{"compound": "Y8SbAs3Te4", "space_group": "R-3m", "system": "neutral Y vacancy (next to 3 As and 3 Te), calculated in a cell of 32 atoms", "method": "r2SCAN", "density of states within about 0.4 eV of the Fermi level [states/eV per atom]": 0.308}